Calculated properties

[r²SCAN] InSbSeTe2, free-standing 2D crystal (remark: doubtful): conduction band minimum below the vacuum level = 4.36 eV